First-principles data

When Ru$_{4}$Cu (space group #87) is calculated with PBEsol, the density of states within about 0.2 eV of the Fermi level is 1.253 states/eV per atom.
We ran SCAN on MnRu$_{2}$Zn (space group #225) (remark: not the ground state; doubtful) and found that its density of states within about 0.2 eV of the Fermi level is 0.833 states/eV per atom, its mean Fermi velocity is 3.409 10⁵ m/s, its spin polarisation near the Fermi level is 23.72 % and its largest spin moment on one atom is 3.165 μB.
When 9R Li is calculated with r²SCAN-L, the density of states within about 0.2 eV of the Fermi level is 0.472 states/eV per atom, the mean Fermi velocity is 7.841 10⁵ m/s and the energy relative to the bcc structure is -20.01 meV/atom.
We ran HSE06 on TaB$_{3}$ (space group #166) and found that its density of states within about 0.2 eV of the Fermi level is 0.051 states/eV per atom.
We ran r²SCAN+SOC on Au$_{6}$InSb (space group #25) (remark: doubtful: the k-mesh, or the interpolation on it, may be too coarse) and found that its density of states within about 0.2 eV of the Fermi level is 0.297 states/eV per atom.
When NiAu$_{8}$ (space group #139) (+2% strain along [100], no Poisson relaxation) is calculated with PBEsol, the density of states within about 0.2 eV of the Fermi level is 0.400 states/eV per atom, the energy relative to the unstrained cell is 4.033 meV/atom and the uniaxial stress, positive in tension is 3.845 GPa.
We ran PBEsol on Mn$_{2}$NiAl$_{2}$B$_{2}$ (space group #65) and found that its density of states within about 0.2 eV of the Fermi level is 0.491 states/eV per atom, its spin polarisation near the Fermi level is 2.04 % and its largest spin moment on one atom is 0.070 μB.
We ran r²SCAN on Nb$_{4}$W$_{5}$ (space group #139) (+1.2% axial strain in the [110] direction) and found that its density of states within about 0.2 eV of the Fermi level is 0.573 states/eV per atom, its energy relative to the unstrained cell is 1.398 meV/atom and its uniaxial stress, positive in tension is 2.331 GPa.
We ran mBEEF on La$_{4}$In$_{2}$O (space group #139) and found that its density of states within about 0.2 eV of the Fermi level is 0.599 states/eV per atom.
When Ag$_{3}$Pd$_{5}$ (space group #12) (C2/m site ordering, fraction of unlike pairs = 54%) is calculated with PBEsol (remark: doubtful: the average over energy may be far from the value at the Fermi level itself, and can even change the other way), the density of states within about 0.2 eV of the Fermi level is 0.918 states/eV per atom.
When MoAlO2 (space group R-3m) is calculated with rSCAN, the density of states within about 0.2 eV of the Fermi level is 0.260 states/eV per atom and the mean Fermi velocity is 6.646 10⁵ m/s.
We ran LDA on Sn2BAs (space group Cmcm) and found that its density of states within about 0.2 eV of the Fermi level is 0.430 states/eV per atom.